Calculated properties

Compound	System	Method	Remark	Segregation energy from an interstitial site in bulk Cu (negative if bound) (most stable site) [eV]
C at the Σ19 (331)[1-10] symmetric tilt grain boundary in fcc Cu	one solute atom per 1.11 nm²	DFT (PBEsol)	the same calculation in r2SCAN missed its lab check	-0.98